DFT results

PBEsol+DMFT run on Pt2FeNi in Imm2 finished: largest long-lived d-shell local moment in the paramagnetic state = 2.698 μ_B, largest instantaneous d-shell moment m_inst = 2.881 μ_B